Simulation summary

With r2SCAN, we obtain for one boron atom introduced into the amorphous TaN structure (in one cell, at the highest saddle of the easiest endless path, with nearby atoms N 2.03, Ta 2.08, Ta 2.13, Ta 2.26, Ta 2.27, Ta 2.28, Ta 2.53 Å away) (remark: a learned potential made the glass; no mode is imaginary here, as the unstable one also moves the host) a lowest of the three B vibrational frequencies with host atoms fixed of 337 cm^-1, a ν$_{2}$ of B (fixed host, ν$_{1}$ ≤ ν$_{2}$ ≤ ν$_{3}$) of 612 cm^-1 and a highest of the three local vibrational mode (LVM) frequencies of B in the frozen host of 913 cm^-1.